compound, space group, case, functional, remark, result
BaCaCu8P4, C2/m, -, DFT-PBEsol, -, DOS near EF (about ±0.4 eV) 0.352 states/eV per atom; alloy formation enthalpy from the Cmmm parent compounds BaCu4P2 and CaCu4P2 34.70 meV per atom
rhombohedral Zr3NbO, No. 166, "nitrogen on the oxygen site, 1 in 7", DFT-HSE06, -, DOS near EF (about ±0.4 eV) 0.504 states/eV per atom
tetragonal AgZn2GaO4, No. 121, "neutral silver vacancy, 32-atom cell", DFT-PBEsol, -, DOS near EF (about ±0.4 eV) 0.426 states/eV per atom
Y4CNSe2, P2/m, "neutral Y interstitial, 32-atom cell", DFT-r2SCAN, -, DOS near EF (about ±0.4 eV) 0.281 states/eV per atom
trigonal Hf5ZrC4N2, No. 156, "chlorine on the carbon site (site 1 of 4), 1 in 16", TM, -, DOS near EF (about ±0.4 eV) 0.197 states/eV per atom
tetragonal Ag2CuSbS4, No. 121, -, r2SCAN+SOC, -, DOS near EF (about ±0.4 eV) 0.177 states/eV per atom
cubic Fe7InN2, No. 225, "zinc on the indium site, 1 in 4", DFT-PBEsol, -, DOS near EF (about ±0.4 eV) 1.117 states/eV per atom; spin polarization around the Fermi energy -26.36 %; max. atomic spin moment ms 3.030 μ_B
La3Au8Al3, P-1, -, WC, -, DOS near EF (about ±0.4 eV) 0.520 states/eV per atom
trigonal ordered Zr0.2Ti0.8Se2, No. 164, "neutral titanium vacancy (site 1 of 2), 45-atom cell", DFT-r2SCAN, -, DOS near EF (about ±0.4 eV) 0.374 states/eV per atom
orthorhombic PtPdAl, No. 62, "neutral antisite platinum on the palladium sublattice, 24-atom cell", rev-vdW-DF2, -, DOS near EF (about ±0.4 eV) 0.341 states/eV per atom
tetragonal BaNi2P4, -, -, DFT-HSE06, doubtful, DOS near EF (about ±0.4 eV) 0.257 states/eV per atom
Hf3Ti3CuTe2, P-62m, -, DFT-r2SCAN, -, DOS near EF (about ±0.4 eV) 0.645 states/eV per atom; alloy formation enthalpy from the P-62m parent compounds Hf6CuTe2 and Ti6CuTe2 53.74 meV per atom